First-principles data

Within r2SCAN, barium orthotitanate (P2_1/c) is found to have a lattice thermal conductivity along a at 300 K by the Boltzmann equation in r2SCAN of 1.12 W/(m K), a lattice thermal conductivity along b at 300 K by the Boltzmann equation in r2SCAN of 1.54 W/(m K), a lattice thermal conductivity along c at 300 K by the Boltzmann equation in r2SCAN of 1.11 W/(m K), a free path beyond which half of the heat is carried at 300 K by the Boltzmann equation in r2SCAN of 13.1 nm, a mean lattice thermal conductivity with one isotope of each element at 300 K by the Boltzmann equation in r2SCAN of 1.24 W/(m K) and a share of the heat-carrying phonons' scattering that is by four-phonon collisions at 300 K by the Boltzmann equation in r2SCAN of 13.9 %.